r2SCAN gives Zr$_3$RhPtAuZn$_3$ (space group P$\bar{6}$) an interband ε$_2$ averaged over 800–2500 nm of 37.

r2SCAN+rVV10 predicts that NbBS (space group R$\bar{3}$m) has an interband ε$_2$ averaged over 800–2500 nm of 18.

r2SCAN predicts that Ba3Sn2Ge2 (space group Immm) has an interband ε$_2$ averaged over 800–2500 nm of 16.

r2SCAN predicts that Ca3In2Ga (space group P-3m1) has an interband ε$_2$ averaged over 800–2500 nm of 13.